Computed values

Task: estimate the PBE+D3(BJ) result for a 2D sheet of BiSbTe3.
Answer: electron affinity 4.2 eV

Task: estimate the r²SCAN+rVV10 result for a (110)-oriented orthorhombic MoReS2Te2 surface (Imm2) (10.0 Å film).
Answer: electron affinity 4.6 eV

Q: What does WC give for a 2D sheet of PbS?
A: The electron affinity is 2.9 eV.

Task: estimate the GGA-PBEsol result for a (110)-oriented chalcopyrite MgSiN2 surface (8.1 Å film).
Answer: electron affinity 2.8 eV

Q: What does GGA-PBE give for a (11-20)-oriented rhombohedral Sn2SeTe surface (R-3m) (8.8 Å film)?
A: The electron affinity is 3.9 eV.

Task: estimate the HSE06@PBE result for a 2D sheet of orthorhombic PAsO4 (Pnma) (2 layers).
Answer: electron affinity 4.1 eV

Q: What does r²SCAN+rVV10 give for a 2D sheet of hexagonal GaS (P-6m2) (4 layers)?
A: The electron affinity is 3.9 eV.

Task: estimate the GGA-PBEsol result for a (001)-oriented KCl surface (9.3 Å film).
Answer: electron affinity 1.2 eV
As measured, KCl (Fm-3m) has an electron affinity of 0.38 eV (single crystal, additively coloured crystal with K colloids, 300-450 C, assuming metal work function 2.2 eV, electronic conductivity temperature dependence).

Q: What does optB88-vdW give for a (100)-oriented orthorhombic In4GaP5 surface (Imm2) (4.1 Å film)?
A: The electron affinity is 3.6 eV.

Task: estimate the r²SCAN result for a (110)-oriented Si surface (9.7 Å film, hydrogen-capped).
Answer: electron affinity 3.6 eV

Q: What does PBE+D3(BJ) give for a sheet of Hf3Se5Te (R3) (2 layers) (remark: doubtful)?
A: The electron affinity is 4.9 eV.

Task: estimate the GGA-PBEsol result for the (11-20) surface of Mg2ZnO3 (P-3m1) (4.5 Å film).
Answer: electron affinity 3.8 eV